According to r2SCAN meta-GGA, yttrium molybdenum oxide (Y2MoO6) [P4_2/mnm] has a splitting of the top two valence bands of 0.21 eV. At the r2SCAN meta-GGA level, silver palladium oxide (Ag2PdO2) [Immm] shows a splitting of the top two valence bands of 0.23 eV. At the r2SCAN+rVV10 level, barium gold arsenide (BaAu2As4) [Fddd] shows a splitting of the top two valence bands of 0.85 eV. At the r2SCAN meta-GGA level, potassium lead titanium oxide (K2Pb2Ti2O7) [P-3] shows a splitting of the top two valence bands of 0.42 eV. At the r2SCAN+rVV10 level, C30H38N4O6S2 [P-1] shows a splitting of the top two valence bands of 0.00 eV. At the r2SCAN+rVV10 level, cesium samarium bismuth telluride (Cs3Sm2BiTe6) [C2/m] shows a splitting of the top two valence bands of 0.00 eV. According to r2SCAN meta-GGA, KSrScSi2O7 [P2_1/c] has a splitting of the top two valence bands of 0.00 eV. At the r2SCAN meta-GGA level, Cs3BO3 [Pbam] shows a splitting of the top two valence bands of 0.00 eV. According to r2SCAN meta-GGA, ilmenite AgSbO3 has a splitting of the top two valence bands of 0.00 eV. At the r2SCAN+rVV10 level, C16H11BrO2 [P-1] shows a splitting of the top two valence bands of 0.37 eV. According to r2SCAN+rVV10, Sr2PAt [R-3m] has a splitting of the top two valence bands of 0.00 eV. At the r2SCAN meta-GGA level, cobaltite (CoAsS) shows a splitting of the top two valence bands of 0.12 eV. At the r2SCAN meta-GGA level, aluminum sulfide (Al2S3) [C2/m] shows a splitting of the top two valence bands of 0.32 eV. According to r2SCAN+rVV10, rubidium cerium gold selenide (RbCeAuSe3) [Cmcm] has a splitting of the top two valence bands of 0.10 eV. At the r2SCAN meta-GGA level, thallium cadmium gallium fluoride (TlCdGaF6) [Imma] shows a splitting of the top two valence bands of 0.02 eV. At the r2SCAN+rVV10 level, cesium beryllium selenide (Cs2BeSe2) [Cmmm] shows a splitting of the top two valence bands of 0.35 eV. According to r2SCAN+rVV10, potassium mercury zinc selenide (K2HgZn2Se4) [C2/m] has a splitting of the top two valence bands of 0.80 eV. According to r2SCAN+rVV10, rubidium gallium thorium bromide (RbGaThBr6) [P-31c] has a splitting of the top two valence bands of 0.00 eV. According to r2SCAN meta-GGA, calcium tungsten oxide (Ca2WO5) [Pnma] has a splitting of the top two valence bands of 0.00 eV. According to r2SCAN+rVV10, RbNa2VS4 [I-42m] has a splitting of the top two valence bands of 0.00 eV. According to r2SCAN+rVV10, HgZn3Te4 [Pmn21] has a splitting of the top two valence bands of 0.00 eV. According to r2SCAN+rVV10, C8H16F4O2Te [P-1] has a splitting of the top two valence bands of 0.17 eV. At the r2SCAN+rVV10 level, cesium barium lanthanum bromide (CsBa2LaBr8) [Pmmm] shows a splitting of the top two valence bands of 0.28 eV. According to r2SCAN+rVV10, NaIn4I5 [I4/m] has a splitting of the top two valence bands of 0.14 eV.